Simulation summary

Calculations on fcc Rh symmetric tilt Σ5 (310)/[001] GB with Cr solute (most stable site, one solute atom per 0.91 nm²) with r2SCAN yield a shortest Cr-Rh distance from the solute of 2.59 Å, a Bader charge of the Cr solute of 1.03 e, a Hirshfeld magnetic moment of the Cr solute of 2.40 μB and a Voronoi volume of the Cr solute of 13.4 Å³.